{"formula": "PuCl₂F₂", "sg": "Cmmm, no. 65", "xc": "r2SCAN+rVV10", "magnetisation [T]": 0.43}
{"formula": "La₄O₄(PO₄)Cl", "sg": "Pmn2₁, no. 31", "xc": "DFT (r2SCAN)", "electron mass (along b) [m_e]": 1.2, "electron mass (along a) [m_e]": 1.3, "electron mass (along c) [m_e]": 2.5}
{"formula": "Ti₂N", "sg": "R3̄m, no. 166", "xc": "DFT (r2SCAN)", "log moment slope with log volume": 1.10, "hydrostatic bulk modulus [GPa]": 178}
{"formula": "Hf5Zn", "sg": "P4/mmm", "xc": "DFT (r2SCAN)", "interband ε2 (0.5 eV)": 47, "interband ε2 (0.75 eV)": 46, "interband ε2 (1 eV)": 35, "interband ε2 (1.25 eV)": 25, "interband ε2 (1.5 eV)": 22, "interband ε2 (2 eV)": 17}
{"formula": "HfTi3P4", "sg": "P3m1", "xc": "DFT (r2SCAN)", "field gradient Vzz (Hf) [×10²¹ V/m²]": -7.08, "field gradient's asymmetry (Hf)": 0.00, "quadrupole coupling size (Hf) [MHz]": 577, "highest NQR line (Hf) [MHz]": 124}
{"formula": "Hf₄Co₃Al₁₆", "sg": "P4/mmm, no. 123", "xc": "DFT (r2SCAN)", "mean interband ε2 from 800 to 2500 nm": 38}
{"formula": "Y₆Zn₂In", "sg": "Immm, no. 71", "xc": "DFT (r2SCAN)", "width of hyperbolic range [eV]": 0.00, "mean interband ε2 from 800 to 2500 nm": 38}
{"formula": "Y₂Cr₄Al₃C₃", "sg": "C2/c, no. 15", "xc": "DFT (r2SCAN)", "log moment slope with log volume": 1.73, "hydrostatic bulk modulus [GPa]": 125}